{"compound": "Pt2CuAl", "space_group": "I4/mmm", "system": "(100) surface, 6.0 Å film", "method": "r2SCAN", "surface energy γ [J/m^2]": 2.00}
{"compound": "LaGa2Si2", "space_group": "P-3m1", "system": "(11-20) surface, 12.8 Å film", "method": "PBEsol", "surface energy γ [J/m^2]": 0.98}
{"compound": "Pd5Se4", "space_group": "No. 14", "system": "(100) face, film thickness 12.9 Å", "method": "vdW-DF2", "remark": "doubtful: it includes the strain energy of another functional's geometry", "surface energy γ [J/m^2]": 0.71}
{"compound": "Al2Ga2Eu", "space_group": "No. 139", "system": "(100) face, film thickness 8.4 Å", "method": "PET-OMat-S (machine-learned potential)", "surface energy γ [J/m^2]": 0.82}
{"compound": "YLuO4", "space_group": "No. 8", "system": "(010) face, film thickness 9.1 Å", "method": "HSE06", "surface energy γ [J/m^2]": 1.43}
{"compound": "NiGe", "space_group": "No. 129", "system": "(001) face, film thickness 14.4 Å", "method": "r2SCAN+rVV10", "surface energy γ [J/m^2]": 1.60}
{"compound": "V8N", "space_group": "No. 136", "system": "(100) face, film thickness 8.6 Å", "method": "HISS", "remark": "doubtful: it includes the strain energy of another functional's geometry", "surface energy γ [J/m^2]": 3.12}
{"compound": "GaBa2AsP", "space_group": "No. 59", "system": "(100) face, film thickness 8.6 Å", "method": "HSE06", "remark": "doubtful: it includes the strain energy of another functional's geometry", "surface energy γ [J/m^2]": 0.27}
{"compound": "AuPdMg3", "space_group": "No. 63", "system": "(110) face, film thickness 9.0 Å", "method": "HSE06", "remark": "doubtful: it includes the strain energy of another functional's geometry", "surface energy γ [J/m^2]": 1.08}
{"compound": "HfTaGe", "space_group": "I4/mmm", "system": "(100) surface, 7.7 Å film", "method": "PBEsol", "surface energy γ [J/m^2]": 2.55}
{"compound": "BaSe3", "space_group": "No. 63", "system": "(001) face, film thickness 14.6 Å", "method": "LDA", "remark": "doubtful: it includes the strain energy of another functional's geometry", "surface energy γ [J/m^2]": 0.32}
{"compound": "Al2Pt5Y", "space_group": "No. 139", "system": "(100) face, film thickness 10.2 Å", "method": "HISS", "remark": "doubtful: it includes the strain energy of another functional's geometry", "surface energy γ [J/m^2]": 1.94}
{"compound": "La2Sr2O5", "space_group": "No. 64", "system": "(001) face, film thickness 13.6 Å", "method": "PBEsol", "surface energy γ [J/m^2]": 1.34}
{"compound": "GaTi3", "space_group": "No. 59", "system": "(100) face, film thickness 9.2 Å", "method": "r2SCAN+rVV10", "surface energy γ [J/m^2]": 2.25}
{"compound": "Zn5S2SeTe2", "space_group": "No. 160", "system": "(11-20) face, film thickness 4.0 Å", "method": "HISS+SOC", "remark": "doubtful: it includes the strain energy of another functional's geometry", "surface energy γ [J/m^2]": 0.22}
{"compound": "HgCd3Se4", "space_group": "No. 31", "system": "(010) face, film thickness 14.9 Å", "method": "vdW-DF2", "remark": "doubtful: it includes the strain energy of another functional's geometry", "surface energy γ [J/m^2]": 0.26}
{"compound": "In2Pd2Sc", "space_group": "No. 164", "system": "(0001) face, film thickness 10.9 Å", "method": "PBEsol", "surface energy γ [J/m^2]": 1.08}
{"compound": "NbZrHf2N4", "space_group": "No. 166", "system": "(11-20) face, film thickness 4.7 Å", "method": "PBEsol", "surface energy γ [J/m^2]": 2.88}
{"compound": "FeMoTa2", "space_group": "No. 225", "system": "(110) face, film thickness 8.8 Å", "method": "PET-OMat-S (machine-learned potential)", "surface energy γ [J/m^2]": 2.60}
{"compound": "Z-phase CrTaN", "system": "(100) face, film thickness 12.0 Å", "method": "r2SCAN", "surface energy γ [J/m^2]": 3.55}
{"compound": "MoPt3Pd3", "space_group": "P63/m", "system": "(0001) surface, 4.5 Å film", "method": "HSE06", "remark": "doubtful: it includes the strain energy of another functional's geometry", "surface energy γ [J/m^2]": 1.81}
{"compound": "In4AlN5", "space_group": "I-4m2", "system": "(100) surface, 6.9 Å film", "method": "HSE06", "remark": "doubtful: the cells may differ in a second way, such as a distortion that only some of them made, so their differences needn't come from the stated change", "surface energy γ [J/m^2]": 1.56}
{"compound": "AlW4Ta5", "space_group": "No. 123", "system": "(101) face, film thickness 9.6 Å", "method": "HSE12s", "remark": "doubtful: it includes the strain energy of another functional's geometry", "surface energy γ [J/m^2]": 3.52}
{"compound": "Co4AgAl5", "space_group": "P4/mmm", "system": "(110) surface, 6.0 Å film", "method": "SG4", "remark": "doubtful: it includes the strain energy of another functional's geometry", "surface energy γ [J/m^2]": 2.23}